{"compound": "GaTa3B3", "space_group": "#44", "method": "DFT-r2SCAN", "formation energy [eV atom⁻¹]": -0.47}
{"compound": "IrPd3Al4", "space_group": "P4/mmm", "method": "DFT-PBEsol", "formation energy [eV atom⁻¹]": -0.90}
{"compound": "YBr2Cl", "space_group": "#1", "method": "DFT (LDA)", "formation energy [eV atom⁻¹]": -2.36}
{"compound": "AuSr2", "space_group": "#225", "method": "DFT-HSE06", "formation energy [eV atom⁻¹]": -0.44}
{"compound": "GeSi10C", "space_group": "#156", "method": "BEEF-vdW", "formation energy [eV atom⁻¹]": 0.17}
{"compound": "RaS2", "space_group": "#15", "method": "DFT-PBEsol", "formation energy [eV atom⁻¹]": -1.40}
{"compound": "IrNaS2", "space_group": "#160", "method": "DFT-r2SCAN", "formation energy [eV atom⁻¹]": -0.84}
{"compound": "Ga2CaP2O7", "space_group": "#155", "method": "DFT (LDA)", "formation energy [eV atom⁻¹]": -2.33}
{"compound": "strontium hexafluoroplumbate (SrPbF6)", "space_group": "#148", "method": "DFT-r2SCAN", "formation energy [eV atom⁻¹]": -2.92}
{"compound": "RbS3Br", "space_group": "#160", "method": "MACE-MPA-0 (machine-learned potential)", "formation energy [eV atom⁻¹]": -0.31}
{"compound": "PdPtAl2", "space_group": "#123", "method": "optB88-vdW", "formation energy [eV atom⁻¹]": -0.91}
{"compound": "Ba4AsI5", "space_group": "C2/m", "method": "rev-vdW-DF2", "formation energy [eV atom⁻¹]": -1.94}
{"compound": "LaYPt2", "space_group": "Amm2", "method": "SevenNet-0 (machine-learned potential)", "formation energy [eV atom⁻¹]": -1.21}
{"compound": "zinc selenide (ZnSe)", "space_group": "#136", "method": "PET-MAD-S 1.6 (machine-learned potential)", "formation energy [eV atom⁻¹]": -0.81, "expt.": "ZnSe (F-43m): formation enthalpy = -39.9 kcal/mol"}
{"compound": "RuW4", "space_group": "#87", "method": "MS-PBEl", "remark": "doubtful: it includes the strain energy of another functional's geometry", "formation energy [eV atom⁻¹]": 0.13}
{"compound": "BiLi3Se3S", "space_group": "#8", "method": "DFT-PBEsol", "formation energy [eV atom⁻¹]": -0.67}